- TiNiGe (P-62m), at 20 GPa: HSE06 density of states within about 0.2 eV of the Fermi level 0.306 states/eV per atom
- Ir$_{2}$Ni (Pnma): MACE-MPA-0 (machine-learned potential) formation energy 0.04 eV per atom
- Ti$_{3}$Si$_{2}$GeN$_{8}$ (Cm), pressure: 10 GPa: SCAN+rVV10 (remark: doubtful) hole mass (harmonic mean over directions) 0.786 m_e
- ordered Mo$_{0.5}$W$_{0.5}$Ge$_{2}$ (Cmmm), pressure: 4 GPa: r2SCAN lattice constant a 4.664 Å, lattice constant b 8.132 Å, lattice constant c 4.666 Å, density 10.70 g/cm³, mean distance to the nearest neighbour 2.655 Å, shortest distance from W to its first shell of neighbours 2.679 Å
- Sr$_{2}$IrPt$_{3}$In$_{4}$ (P$\bar{4}$m2), pressure: 6 GPa: HSE06 theoretical band gap 0.00 eV
- Ti$_{3}$AlC$_{2}$ (P6$_{3}$/mmc), biaxially strained by -2% in the (11$\bar{2}$0) plane: r2SCAN density of states within about 0.4 eV of the Fermi level 0.288 states/eV per atom, energy relative to the unstrained cell 12.78 meV/atom, mean in-plane stress, positive in tension -8.340 GPa
- ordered CaPd$_{2}$As$_{1.5}$Sb$_{0.5}$ (P$\bar{4}$m2), same cell size and shape as Ba$_{2}$Pd$_{4}$As$_{3}$Sb: N12 density of states within about 0.2 eV of the Fermi level 0.515 states/eV per atom
- Pd$_{6}$NiAg (P4/mmm), uniaxial strain ε = +0.5% along [001]: PBEsol lattice constant a 3.853 Å, lattice constant c 7.717 Å, density 11.67 g/cm³, mean distance to the nearest neighbour 2.683 Å, shortest distance from Ni to its first shell of neighbours 2.669 Å, longest distance from Ni to its first shell of neighbours 2.725 Å
- FeCoIn (P6$_{3}$/mmc): PBEsol+SOC net magnetic moment 1.17 μB per atom
- La$_{4}$H$_{11}$F (Cm): PBEsol volume 11.8 Å³ per atom
- FeCo$_{3}$Pd (P$\bar{1}$), under uniaxial strain of +1.5% in the [010] direction, other dimensions fixed: MACE-MPA-0 (machine-learned potential) energy relative to the unstrained cell 2.420 meV/atom, uniaxial stress, positive in tension 4.150 GPa
- ZnGaNO (Pca21), -3% uniaxial strain along [100]: r2SCAN mean electron effective mass 0.19 electron masses